First-principles data

Within optB86b-vdW, hexagonal As4 Ba1 O7 (P6/mmm) is found to have a ΔEf of -1.39 eV/atom.
monoclinic Cu1 O8 Ta3 (C2/c) was studied in r2SCAN, where its crystal density equals 8.73 g/cc, its energy above the lowest-energy combination of other phases equals 38 meV atom⁻¹ and its cohesive energy per atom equals 6.94 eV/atom.
cadmium zeolitic imidazolate framework with chlorine in the 2,4,5-positions was studied in our DFT code (PBE-D4), where its stiffness under uniform strain equals 3.69 GPa, its relative static permittivity εr(0) equals 2.40 and its diameter of the largest sphere that fits in the pores equals 9.54 Å.
Within r2SCAN, a rhombohedral B1 H1 Mg1(0001) slab (R-3m) is found to have a γ_surf of 0.07 J/m².
Within our DFT code (PBEsol), Si: the Si(001) surface with 1 F, 1 Ge and 1 H added, and 1 Si removed, structure 5c8536 is found to have a relative energy (starting structure = 0) of -0.36 eV.
Within r2SCAN, an orthorhombic Dy1 S3 Sc1(001) slab (Pnma) is found to have a γ_surf of 0.87 J/m².
ZrCuSiAs (P4/nmm) was studied in r2SCAN, where its ΔEf equals -0.68 eV/atom.
Pt/Co3/Ru1/Ag1 at −2% strain was studied in PBEsol, where its elastic energy of the magnetic layer and cap equals 2.11 J/m².
Within r2SCAN, an orthorhombic Ni1 Pt1 Si1(110) slab (Pnma) (without spin polarization) is found to have a γ_surf of 1.75 J/m².
cubic Ni3 Sc1 (Pm-3m) was studied in r2SCAN, where its calculated energy gap equals 0.00 eV.
Within r²SCAN+rVV10, the (211) surface of Hf2Ga (I4/mcm) is found to have a work function Φ of 4.29 eV.
Within r²SCAN+rVV10, hexagonal Bi2 Cs1 Pd3 (P6/mmm) is found to have a net magnetic moment μ of 0.00 μB per atom.
Within r²SCAN+rVV10, hexagonal As1 Ba1 Cu1 (P6_3/mmc) is found to have an average volume per atom of 24.7 Å^3/atom.
Within r2SCAN, MgHf2ZrN4 (I4/mmm) is found to have an average volume per atom of 11.4 Å^3/atom.
orthorhombic KVO3·H2O (Pnma) was studied in r2SCAN, where its electron self-trapping energy equals 1.01 eV, its electron polaron level depth (E_CBM − ε_pol) equals 2.15 eV and its depth of the self-trapped electron level on V equals 2.15 eV.
Within our DFT code (r²SCAN), CdTe, doped with 10^17.75 cm⁻³ Na, grown at 1000 °C with anion share 1 is found to have a log₁₀ of the hole density in cm⁻³ of 19.15, a log10 of the solubility limit in cm⁻³ of 20.30 and a chemical-potential supersaturation of -0.677 eV.
Within r2SCAN, triclinic B1 Li1 O24 Si11 (P1) is found to have a crystal density of 1.55 g/cc, an energy above the lowest-energy combination of other phases of 50 meV atom⁻¹ and a cohesive energy per atom of 6.36 eV/atom.
Within r2SCAN, MoS2: monolayer MoS2 with 2 O and 1 H added, and 1 Mo removed, structure 965eb0 is found to have a relative energy (starting structure = 0) of -4.80 eV.
Within band alignment in G0W0 (on r²SCAN's bands), a monoclinic Cd1 Cl4 O2 Tl2(001) slab (C2/m) is found to have a quasiparticle ionisation energy (IE) from G_0W_0 of 8.73 eV and an electron affinity χ at the G_0W_0 level of 5.89 eV.
Within optB86b-vdW, rhombohedral Dy2 Ge1 I2 (R-3m) is found to have an interlayer sliding barrier of 1.34 meV/Å².
Within PBEsol, 2H-GaN (thickness 8 µm, doping 2e15 cm⁻³) is found to have a formation energy relative to the binaries of 0.0 meV atom⁻¹.
Within r2SCAN, a tetragonal P1 Pt6(112) slab (P4/mmm) is found to have a γ_surf of 1.40 J/m².
Within r²SCAN+rVV10, a hexagonal Ag1 As1 Sr1(0001) slab (P6_3/mmc) is found to have a γ_surf of 1.07 J/m².
cubic Cs2 O3 Sn2 (I2_13) was studied in HSE06, where its calculated energy gap equals 2.20 eV.
Within r2SCAN, monoclinic P2 Re1 (C2/m) is found to have an average volume per atom of 14.4 Å^3/atom.
Within r²SCAN+rVV10, the (110) surface of YAl (Pm-3m) is found to have a work function Φ of 3.44 eV.
an orthorhombic Al1 Ni4 Sr1(110) slab (Cmmm) (without spin polarization) was studied in r2SCAN, where its γ_surf equals 1.40 J/m².
TiN: the TiN(001) surface with 3 O added, structure 94b1f8 was studied in our DFT code (PBEsol), where its relative energy (starting structure = 0) equals -0.89 eV.
Within HSE06, orthorhombic Al1 Ca3 N3 (Pnma) is found to have a calculated energy gap of 3.19 eV.
A H_i center in cubic S4 Y2 Zn1 (Fd-3m) was studied in the study of a defect (r²SCAN, against HSE06's band edges), where its defect formation energy E_f (EF at midgap, most favorable chemical potentials) equals 0.72 eV.
TmPtSn (P-62m) was studied in r2SCAN, where its ΔEf equals -1.19 eV/atom.
NV⁻ in diamond with cap Ge+Ge at (−1, +2, +2)% strain, 0.57% ¹³C was studied in VASP (PBE) and PyCCE, where its ¹³C Fermi contact term at C1 equals 98.0 MHz, its number of nuclear quantum memories per colour centre equals 0.174, its spin dephasing time T2* equals 4.25 µs and its T2^Hahn equals 1.70 ms.